{"compound": "α-quartz SiO2(0001) with 9.7 geminal silanols per nm² after addition of 4.2 HCl per nm²", "system": "recoil ejection of HCl from the surface, centre-of-mass kick of HCl away from the surface along its normal, not covalently bonded, H lying 0.93 Å below the highest atom, 1.44 nm² cell, 0 K", "method": "r²SCAN molecular dynamics", "remark": "not checked against measurements; may be off, as the trajectory didn't conserve energy well", "estimated residual outward kinetic energy of HCl after escape, for a recoil energy of 0.381 eV [eV]": 0.02}